Simulation summary

Ga dangling bond with three N back-bonds plus an added Br atom near the interface between Si₃N₄ and the polar faces of GaN, Si₃N₄/GaN interface 1, gallium-polar (0001) orientation of the GaN, 0.6 Å into the GaN by TASK (remark: one site in one model; shallow levels aren't counted; a lower structure may be missing; the passivant also bonds to other atoms; the carrier is trapped on other atoms nearby) -> q(EF = E_VBM), GaN 1 e, favored charge state under n-type-limit conditions, EF = EC of GaN 0.00 e
an N vacancy with added H near the interface of SiO2 on GaN(1-100), 0.5 Å into the GaN from interface 1 by r2SCAN (remark: one site in one model; shallow levels aren't counted; the passivant doesn't stay bonded at the defect; includes a wider rearrangement of the stack; its depth differs with its charge) -> q(EF = E_VBM), GaN 4 e, favored charge state under n-type-limit conditions, EF = EC of GaN 0.00 e